DFT results

compound, space group, system, method, bulk modulus K [GPa]
ordered Mg0.5Zn0.5O, #123, 3:3 superlattice, PET-OMat-S (machine-learned potential), 156
Pt4CoNi, P4/mmm, 1 + 1 superlattice, SevenNet-l3i5 (machine-learned potential), 217
AlCo2GaGe2, #26, 1:1 superlattice, PET-OMat-S (machine-learned potential), 113
CNiRh2Sc, #123, -, SevenNet-0 (machine-learned potential), 198
Co3Mo2Nb, #187, -, MACE-MPA-0 (machine-learned potential), 209
Cd2GeN4Si, #17, 2:2 superlattice, PET-OMAD-S (machine-learned potential), 167
Co2CrRu, #119, -, MACE-MPA-0 (machine-learned potential), 224
AlCuPd2, #47, 3:3 superlattice, SevenNet-0 (machine-learned potential), 161